Compound	Case	Theory	Remark	Dopant scattering potential for electrons (rms matrix element times cell volume, between states 0.63 Å⁻¹ apart and 0.01 eV from the band edge) [eV Å³]
2H-MoSe2 (P63/mmc) with Te on 2.08% of the Se sites (6.7×10²⁰ cm⁻³)	bulk layered crystal, periodic array of neutral dopants, at the undoped r2SCAN+rVV10 lattice, no spin-orbit coupling	TASK on r2SCAN+rVV10 geometries	not checked against measurements	5